First-principles data

A Ga atom (neighbours O at 1.91, 1.93, 2.05, 2.07 and 2.13 Å; H at 1.62 Å; nearest metal In at 2.97 Å; 1.62 Å from the defect) at an O vacancy with one H 3.5 Å away (charge -1; as H on metal; the missing O was bonded to 3 In and 1 Ga; the metals nearest to the vacant site are In at 1.6 Å, In at 1.8 Å, In at 2.2 Å, Zn at 3.5 Å and Ga at 3.6 Å) in amorphous InGaZnO4 was studied in r2SCAN ΔSCF (remark: not checked against measurements; a learned potential made the glass; metals trap two of the electrons, and in HSE06 such forms are almost never as stable as charge +1; without the cell's charged background, about 0.2 eV higher per unit of positive charge), where its Ga 2p core-level shift (CLS) from the mean Ga binding energy in the pristine film equals -0.41 eV.
A Ga atom (neighbours O at 1.92, 1.94, 2.01 and 2.11 Å; H at 1.71 Å; nearest metal Ga at 2.85 Å; 1.71 Å from the defect) at interstitial H (charge -1; as H on metal; nearest metals Ga at 1.7 Å, Zn at 1.7 Å, Ga at 3.0 Å, Ga at 3.1 Å and Ga at 3.2 Å) in Ga-Zn-O in the amorphous phase (Ga:Zn at. ratio 5:1) was studied in HSE06 ΔSCF on r2SCAN geometries (remark: not checked against measurements; a learned potential made the glass; usually not the lowest form at this charge; includes a lasting rearrangement of the glass; without the cell's charged background, about 0.2 eV higher per unit of positive charge), where its Ga 2p core-level shift (CLS) from the mean Ga binding energy in the pristine film equals 0.25 eV.
Within r2SCAN ΔSCF, a beryllium substitutional on gallium in GaSb (charge -1, atom: Ga with 4 Sb at 2.65 to 2.67 Å, 4.3 Å from the defect) (remark: such values missed their lab check, which had only other elements; one k-point can split like atoms by about 0.3 eV) is found to have a Ga 2p core-electron binding energy shift (ΔCEBE) relative to the pristine lattice of -0.22 eV, a Ga 2p initial-state CLS vs. defect-free bulk of -0.22 eV and a final-state contribution to the Ga 2p core-level shift relative to the perfect crystal of 0.00 eV.
Within LAK ΔSCF on r2SCAN geometries, a Ga atom (neighbours O at 1.81, 1.84, 1.84 and 1.89 Å; nearest metal Zn at 2.87 Å; 3.58 Å from the defect) at interstitial H (charge +1; as a hydroxyl; nearest metals Zn at 2.4 Å, Ga at 2.4 Å, Ga at 2.6 Å, Zn at 2.6 Å and Ga at 2.8 Å) in Ga-Zn-O in the amorphous phase (Ga:Zn at. ratio 2:1) (remark: not checked against measurements; a learned potential made the glass; includes a lasting rearrangement of the glass; without the cell's charged background, about 0.2 eV higher per unit of positive charge) is found to have a Ga 2p core-level shift (CLS) from the mean Ga binding energy in the pristine film of 0.09 eV.
A Ga atom (bonded to 1 O at 1.83 Å and 2 As at 2.40 to 2.49 Å; 0.0 Å from the defect's centre; 0.8 Å into the In0.5Ga0.5As from the interface) at a Ga dangling bond (backed by two As and one O) (charge +1; 0.8 Å into the In0.5Ga0.5As from the interface) in a stack of Al$_2$O$_3$/In$_{0.5}$Ga$_{0.5}$As(001) with the substrate ending in a cation plane was studied in PBEsol ΔSCF on HSE06 geometries (remark: atoms' shifts narrowly missed their lab check; one small model of the interface; the alloy is an ordered stand-in), where its ΔBE (Ga 2p, same atom, with defect minus without) equals 0.92 eV, its contribution of initial-state effects to the gallium 2p XPS shift compared with the same atom without the defect equals 1.15 eV and its final-state contribution to the Ga 2p core-level shift relative to the same atom without the defect equals -0.23 eV.
A Ga atom (with a share of the trapped electrons; neighbours O at 1.87, 1.87 and 1.89 Å; nearest metal Ga at 2.64 Å; 1.59 Å from the defect) at an O vacancy (charge 0; the missing O was bonded to 1 In and 2 Ga; nearest metals Ga at 1.6 Å, Ga at 1.6 Å, In at 2.3 Å, Ga at 3.5 Å and Ga at 3.8 Å) in amorphous indium gallium zinc oxide with an atomic ratio of In:Ga:Zn = 2:3:1 was studied in LAK ΔSCF on r2SCAN geometries (remark: not checked against measurements; a learned potential made the glass), where its Ga 2p core-level shift (CLS) from the mean Ga binding energy in the pristine film equals -0.39 eV.
Within r2SCAN ΔSCF, a Ga atom (neighbours O at 1.81, 1.84 and 1.94 Å; H at 1.58 Å; nearest metal Ga at 2.85 Å; 1.58 Å from the defect) at an O vacancy holding one H (charge -1; as H on metal; the missing O was bonded to 2 Ga and 1 Zn; nearest metals Zn at 1.8 Å, Ga at 1.9 Å, Ga at 2.1 Å, Zn at 2.7 Å and Ga at 3.4 Å) in Ga-Zn-O in the amorphous phase (Ga:Zn at. ratio 1:2) (remark: not checked against measurements; a learned potential made the glass; metals trap two of the electrons, and in HSE06 such forms are almost never as stable as charge +1; without the cell's charged background, about 0.2 eV higher per unit of positive charge) is found to have a Ga 2p core-level shift (CLS) from the mean Ga binding energy in the pristine film of -0.19 eV.
A Ga atom (neighbours O at 1.85, 1.87 and 1.87 Å; H at 1.60 Å; nearest metal Ga at 3.08 Å; 1.6 Å from the defect) at an O vacancy holding two H (charge 0; as two H on metals; the missing O was bonded to 3 Ga; nearest metals Ga at 1.7 Å, Ga at 2.1 Å, Ga at 2.9 Å, Ga at 3.2 Å and Ga at 3.5 Å) in Ga$_2$O$_3$ with an amorphous structure was studied in HSE06 ΔSCF on r2SCAN geometries (remark: not checked against measurements; a learned potential made the glass), where its Ga 2p core-level shift (CLS) from the mean Ga binding energy in the pristine film equals 0.43 eV.
Within r2SCAN ΔSCF on HSE06 geometries, a Ga atom (bonded to 3 N at 2.05 to 2.08 Å and 1 Hf at 2.96 Å; 3.8 Å from the defect's centre; 0.6 Å into the GaN from the interface at the Ga face (0001) of GaN) at an O vacancy (charge 0; 2.5 Å into the amorphous HfO2 from the interface at the Ga face (0001) of GaN) in a stack of HfO$_2$ layer on the (0001) surface of GaN (remark: atoms' shifts narrowly missed their lab check; one small model of the interface; atoms move off their sites) is found to have a ΔBE (Ga 2p, same atom, with defect minus without) of -1.15 eV.
Within r2SCAN ΔSCF, a Ga atom (neighbours O at 1.82, 1.87, 1.95, 2.12 and 2.19 Å; nearest metal In at 3.06 Å) in In-Ga-O in the amorphous phase (In:Ga at. ratio 2:1) (defect-free, melt-quenched sample 3) (remark: not checked against measurements; a learned potential made the glass) is found to have a Ga 2p core-level shift (CLS) from the mean Ga binding energy in the pristine film of -0.04 eV.
Within HSE06 ΔSCF on r2SCAN geometries, a Ga atom (with a share of the trapped electrons; neighbours O at 1.88, 1.89 and 1.97 Å; nearest metal Zn at 2.38 Å; 4.63 Å from the defect) at an O vacancy holding one H (charge -1; as H on metal; the missing O was bonded to 1 Ga and 3 Zn; nearest metals Ga at 1.7 Å, Zn at 1.8 Å, Zn at 2.3 Å, Zn at 2.6 Å and Zn at 3.1 Å) in Ga-Zn-O in the amorphous phase (Ga:Zn at. ratio 1:5) (remark: not checked against measurements; a learned potential made the glass; it may ionize in a larger cell; metals trap two of the electrons, and in HSE06 such forms are almost never as stable as charge +1; without the cell's charged background, about 0.2 eV higher per unit of positive charge) is found to have a Ga 2p core-level shift (CLS) from the mean Ga binding energy in the pristine film of -0.96 eV.
A Ga atom (neighbours O at 1.84, 1.92 and 2.02 Å; H at 1.58 Å; nearest metal Ga at 2.89 Å; 1.58 Å from the defect) at an O vacancy holding one H (charge -1; as H on metal; the missing O was bonded to 3 Ga; nearest metals Ga at 2.0 Å, Ga at 2.2 Å, Ga at 2.2 Å, Ga at 3.4 Å and In at 3.5 Å) in In-Ga-O in the amorphous phase (In:Ga at. ratio 1:5) was studied in r2SCAN ΔSCF (remark: not checked against measurements; a learned potential made the glass; it may ionize in a larger cell; metals trap two of the electrons, and in HSE06 such forms are almost never as stable as charge +1; without the cell's charged background, about 0.2 eV higher per unit of positive charge), where its Ga 2p core-level shift (CLS) from the mean Ga binding energy in the pristine film equals -0.02 eV.
A Ga atom (with a share of the trapped electrons; neighbours O at 1.96, 1.98 and 2.01 Å; H at 1.76 Å; nearest metal Ga at 2.43 Å; 1.36 Å from the defect) at an O vacancy holding one H (charge -1; as H on metal; the missing O was bonded to 2 Ga and 1 Zn; nearest metals Ga at 1.4 Å, Ga at 2.1 Å, Zn at 2.6 Å, Ga at 2.9 Å and Ga at 3.1 Å) in amorphous indium gallium zinc oxide with an atomic ratio of In:Ga:Zn = 1:2:1 was studied in HSE06 ΔSCF on r2SCAN geometries (remark: not checked against measurements; a learned potential made the glass; it may ionize in a larger cell; metals trap two of the electrons, and in HSE06 such forms are almost never as stable as charge +1; without the cell's charged background, about 0.2 eV higher per unit of positive charge), where its Ga 2p core-level shift (CLS) from the mean Ga binding energy in the pristine film equals -0.57 eV.
Within r2SCAN ΔSCF on HSE06 geometries, a Ga atom (bonded to 4 N at 1.93 to 1.95 Å; 3.0 Å from the defect's centre; 3.3 Å into the Al0.25Ga0.75N from the interface at the metal face (0001) of Al0.25Ga0.75N) at interstitial H (charge +1; 1.4 Å into the Al0.25Ga0.75N from the interface at the metal face (0001) of Al0.25Ga0.75N) in a stack of Si$_3$N$_4$ on polar Al$_{0.25}$Ga$_{0.75}$N surfaces (remark: atoms' shifts narrowly missed their lab check; one small model of the interface) is found to have a ΔBE (Ga 2p, same atom, with defect minus without) of 0.39 eV.
Within LAK ΔSCF on r2SCAN geometries, a Ga atom (neighbours O at 1.92, 1.94 and 2.05 Å; H at 1.70 Å; nearest metal Ga at 2.54 Å; 1.7 Å from the defect) at an O vacancy holding one H (charge -1; as H on metal; the missing O was bonded to 2 In and 2 Ga; nearest metals Ga at 1.9 Å, In at 2.1 Å, In at 2.2 Å, Ga at 2.3 Å and Ga at 3.6 Å) in amorphous In-Ga oxide (In:Ga = 1:1) (remark: not checked against measurements; a learned potential made the glass; metals trap two of the electrons, and in HSE06 such forms are almost never as stable as charge +1; without the cell's charged background, about 0.2 eV higher per unit of positive charge) is found to have a Ga 2p core-level shift (CLS) from the mean Ga binding energy in the pristine film of -0.78 eV.
Within HSE06 ΔSCF on r2SCAN geometries, a metal with a share of the trapped electrons at an O vacancy (charge 0) in amorphous In-Ga-Zn oxide (In:Ga:Zn = 10:1:1) (remark: not checked against measurements; a learned potential made the glass; some sites may ionize in a larger cell; some sites aren't minima in HSE06; some sites include a lasting rearrangement of the glass) is found to have a mean shift in Ga 2p core-electron binding energy (ΔCEBE) across 7 sites where the atom is gallium, measured from that element's average in the defect-free film of -0.42 eV, a Ga 2p XPS binding-energy shift from the element's average in the defect-free film (lowest of 7 sites occupied by Ga) of -0.85 eV, an E$_b$(Ga 2p, highest of 7 Ga sites) − E$_b$(Ga 2p, defect-free film mean) of 0.16 eV and a 1σ width of the Ga 2p core-level shift (CLS) distribution for the 7 sites where that species is Ga of 0.40 eV.